First-principles data

compound  space group  method  remark  volume [A^3/atom]
orthorhombic Co5RuGe2Si  Amm2  HSE  doubtful: it relaxed to a cell whose proportions differ from the given one's by over 8%  13
orthorhombic GaSF  Pnnm  PET-OMat-S+D3(BJ) (machine-learned potential)  -  18